Simulation summary

[MACE-MPA-0 (machine-learned potential)] Mg₅Pd₄Ni [#123] (remark: doubtful: it relaxed to a cell whose proportions differ from the given one's by over 8%): volume = 16 Å³/atom
[PBEsol+DMFT] (11-20)-oriented Cr₄InAlC₂ surface [#187], 4.3 Å slab: calculated band gap = 0.0 eV
[EV93] BaCo₃NiO₈ [#166], Ni-site Ir, 1-in-4 replacement (remark: doubtful): calculated gap between filled and empty levels = 0.000 eV
[DFT-r2SCAN] TiB [Cmcm]: density of states within about 0.2 eV of the Fermi level = 0.474 states/eV per atom, mean Fermi velocity = 4.186 10⁵ m/s
[HSEsol] Cu3Au-type VPt₃: density of states within about 0.4 eV of the Fermi level = 0.459 states/eV per atom, spin polarisation near the Fermi level = 38.66 %, largest spin moment on one atom = 1.871 μB [experiment: VPt3 (phase not stated): ordered moment 1 μB (for V, 1.7 K, atomically ordered)]
[optB88-vdW] Ta₂V₂C₃ [#2]: density of states within about 0.4 eV of the Fermi level = 0.498 states/eV per atom
[DFT-HSE06] (110)-oriented NbReS₂Te₂ surface [#44], 15.3 Å slab: density of states within about 0.2 eV of the Fermi level = 0.276 states/eV per atom
[DFT-HSE06] PdGa₃, (100)-oriented film, t ≈ 8 Å, outermost Ga atoms replaced with Al: calculated band gap = 0.0 eV